CdGaAsPo (P3m1, #156) was studied in DFT (r2SCAN), where its G-modulus equals 18.5 GPa and its E-modulus equals 48.8 GPa. Within DFT (r2SCAN), SrMn2PtTe6 (C2/m, #12) is found to have a volume of 32.6 Å^3/atom. CrNbRuSe6 (C2/m, #12) was studied in r2SCAN+rVV10 (remark: the magnetic order is undecided), where its maximum local moment m_max equals 2.67 Bohr magnetons, its spontaneous magnetization equals 0.14 T, its absolute DOS spin polarization at EF equals 37 % and its lowest energy among non-FM spin configurations, referenced to FM equals 0.0 meV per magnetic atom. Ga2SnVO4 (P-1, #2) was studied in r2SCAN+U+rVV10, where its volume equals 12.8 Å^3/atom. MnRhO2(SeO3) (P21/c, #14) was studied in HSE06+D3, where its maximum local moment m_max equals 3.36 Bohr magnetons and its spontaneous magnetization equals 0.52 T. Within DFT (r2SCAN), the (0 1 2) face of MnCoB (Pnma, #62) is found to have an E_surf of 2.63 J m-2. CaYNiF7 (P21/m, #11) was studied in r2SCAN+U, where its volume equals 13.1 Å^3/atom. Ti2Cr2GaC3 (P63/mmc, #194) (double counting: fixed, bands: pbesol, kelvin: 600) was studied in PBEsol+DMFT at 600 K with a fixed double counting, where its DMFT magnetic-ion character of the band-edge states (lesser of the two edge values, 0 if there is no gap or a broad band defines it) equals 0.00 %. Ba2Ca3O5 (C2/m, #12) was studied in r2SCAN+rVV10, where its calculated min. direct gap equals 2.83 eV. Sr2IrSiSe6 (P21, #4) was studied in DFT (r2SCAN), where its calculated min. direct gap equals 0.53 eV. MnP-type IrSi (wavelength: 633, thickness: 10) was studied in r2SCAN, from the optical spectrum, where its plasma frequency of the conduction electrons equals 3.80 eV. Within DFT (r2SCAN), CrRuSi2 (P21, #4) is found to have an enthalpy of formation of -0.44 eV/atom. MnGaSi (Fdd2, #43) was studied in DFT (r2SCAN), where its maximum local moment m_max equals 2.15 Bohr magnetons, its spontaneous magnetization equals 0.00 T and its lowest energy among non-FM spin configurations, referenced to FM equals -170.5 meV per magnetic atom. Within r2SCAN+rVV10, ZrNbS3 (Cm) is found to have a magnetic moment of 0.00 μ_B/atom. Hf7SiO16 (P1, #1) was studied in derived from DFT (r2SCAN), where its band gap of the r2SCAN starting point for G0W0 equals 4.97 eV. SeF4 (P212121, #19) (non-spin-polarized) was studied in r2SCAN+U+rVV10, where its enthalpy of formation equals -1.81 eV/atom. Within DFT (r2SCAN), Cs5AgS2 (P21/c, #14) is found to have a calculated Eg of 1.97 eV. InGa2Ge3 (Amm2, #38) was studied in DFT (r2SCAN), where its enthalpy of formation equals 0.06 eV/atom. Within DFT (r2SCAN), LaTiVO6 (P-1, #2) is found to have a volume of 13.5 Å^3/atom. Within DFT (r2SCAN), the (-311) surface of Gd3Y13O23 (P1) is found to have an E_surf of 1.00 J m-2. Within DFT (r2SCAN), Ba2Pd6InB (Fm-3m, #225) is found to have a magnetic moment of 0.00 μ_B/atom. Within hybrid DFT (HSE06), RbLiGa2Te4 (P31, #144) is found to have an enthalpy of formation of -0.75 eV/atom. Cr2Sn2S5 (Pbcm, #57) was studied in r2SCAN+rVV10, where its enthalpy of formation equals -0.80 eV/atom. Within a learned potential, on a structure that the potential relaxed and DFT didn't, MgFe3Cu2Al4 (P4/mmm, #123) is found to have a V_MLIP (MLIP-relaxed geometry, not DFT-relaxed) of 12.67 Å^3/atom, an energy of formation ΔEf from a machine-learned interatomic potential at the geometry optimized with that potential rather than DFT of -0.220 eV/atom and a machine-learned force field energy above the hull of competing phases (MLFF-optimised geometry, not optimised by DFT) of 19 meV per atom. NiFeHfO5 (Pbam, #55) was studied in r2SCAN+U, where its crystallographic density Dx equals 7.67 g cm⁻³. Within r2SCAN+U+rVV10, NiW2O7 (P1) is found to have a calculated Eg of 0.70 eV. The (1 0 0) face of Ca21Bi8Br18 (Fm-3m, #225) was studied in DFT (r2SCAN), where its IP equals 4.23 eV. K8SrCdW4ReO20(AsO4) (P1) was studied in hybrid DFT (HSE06), where its volume equals 19.5 Å^3/atom. Pa2SiC2 (I4/mmm, #139) was studied in DFT (PBEsol), where its volume equals 15.0 Å^3/atom. WAl2As4 (P63/mmc, #194) was studied in r2SCAN+rVV10, where its enthalpy of formation equals -0.13 eV/atom. MnNBr (Pmmn) was studied in r2SCAN+rVV10, where its enthalpy of formation equals -0.57 eV/atom. Mg4V3O7 (R-3, #148) was studied in r2SCAN+U, where its enthalpy of formation equals -2.65 eV/atom.